Within r²SCAN with HSE06 band edges, Cl on O's site in RbZr2(PO4)3 (space group R-3c) (site 36f at 0.05 0.21 0.2, in the growth that favours it most) is found to have a formation energy at the VBM for charge state +1 of -1.90 eV, a formation energy at the VBM for charge state 0 of 2.82 eV and a formation energy at the VBM for charge state -1 of 6.46 eV.
Within r²SCAN with HSE06 band edges, Al substituting for Si in Ag₄CdSi₂S₇ (space group Cc) (Wyckoff position 4a at (0.35, 0.33, 0.79), chemical potentials most favourable to the defect) is found to have a formation energy at the VBM for charge state +1 of 1.45 eV, a formation energy at the VBM for charge state 0 of 0.97 eV and a formation energy at the VBM for charge state -1 of 1.15 eV.